[DFT (r2SCAN)] NpLiNaO4 (space group Imma): net magnetization = 0.0 μ_B/atom
[DFT (r2SCAN)] Ag2Mg3Sc4 (space group C2/m): DOS at the Fermi level = 0.69 per eV per atom
[DFT (r2SCAN)] SnRh2As (space group Pmn21): ε_1 at 633 nm = 7.5, absorptive part ε_2 of the complex permittivity for 633 nm light = 21
[r2SCAN+rVV10] NbTeBr3 (space group P2/c): number of electrons in occupied 4d states per Nb atom = 3.9, number of electrons in occupied 5s states per Te atom = 1.8, mean energy of the filled tellurium 5s states measured from the valence band edge = -10.98 eV, number of electrons in occupied 5p states per Te atom = 3.9, mean energy of the filled tellurium 5p states measured from the valence band edge = -2.71 eV, number of electrons in occupied 4p states per Br atom = 5.3
[DFT (r2SCAN)] MnCr3 (space group P4/mmm): J_s = 0.19 T, spin polarization of the density of states at the Fermi level = 32 %
[r2SCAN+rVV10] C16H19NO4 (space group P21): valence-band separation E_v1 − E_v2 = 0.00 eV
[r2SCAN+U] lanthanum chromate(V) (space group I41/amd): mean Bader atomic volume of lanthanum = 17.8 Å³, mean Bader atomic volume of chromium = 7.8 Å³, mean Bader atomic volume of oxygen = 16.1 Å³
[DFT (r2SCAN)] Mg2ScY (space group P4/mmm): minimum Sc–Mg interatomic distance = 3.22 Å, minimum Y–Mg interatomic distance = 3.22 Å
[r2SCAN+U] CaCrTiP3O12 (space group R3c): EFG V_zz (P) = -1.65 ×10²¹ V/m², EFG asymmetry (P) = 0.99
[DFT (r2SCAN)] HfCrIr2 (space group P4/mmm): plasma energy ħω_p = 4.56 eV, root-mean-square Fermi velocity = 5.41 ×10⁵ m/s, ρ·λ = 14.0 ×10⁻¹⁶ Ω m², lowest plasma frequency ω_p = 4.00 eV, Drude plasma energy (maximum over directions) = 4.81 eV, resistivity scaling figure of merit ρλ for the best axis = 13.3 ×10⁻¹⁶ Ω m²
[r2SCAN+U] PuGaTl2Br6 (space group P21/c): local magnetic moment on Pu = 4.81 μ_B
[DFT (r2SCAN)] AlCrTa (space group Imma): bulk resistivity times mean free path along the axis where the product is largest = 32.5 ×10⁻¹⁶ Ω m²